| formula | space group | case | experiment | method | result |
|---|---|---|---|---|---|
| intermetallic La2NiZn | #160 | - | - | r2SCAN | density 6.475 g/cm³; mean distance to the nearest neighbour 2.772 Å; lattice constant a 4.371 Å; lattice constant c 18.69 Å; mean distance from the Zn site to its 3 nearest neighbours 2.525 Å |
| K3Zn2F7 | I4/mmm | - | a = 4.063, c = 21.22 Å (Sr3Ti2O7 type) | r2SCAN | lattice constant a 4.050 Å; lattice constant c 21.09 Å; density 3.659 g/cm³; mean distance to the nearest neighbour 2.186 Å |
| ordered Mg0.2Zn0.8Se0.2Te0.8 | #44 | uniaxially strained by -2.4% along [001] | - | r2SCAN | calculated smallest direct gap 1.855 eV |
| scandium aluminum silicide ScAlSi | #63 | - | - | HSE06 | density of states within about 0.2 eV of the Fermi level 0.275 states/eV per atom; shear modulus (Hill average) 75.08 GPa; Young's modulus (Hill average) 181.6 GPa; Poisson's ratio (Hill average) 0.209; longitudinal speed of sound in a polycrystal 7.961 km/s; transverse speed of sound in a polycrystal 4.826 km/s |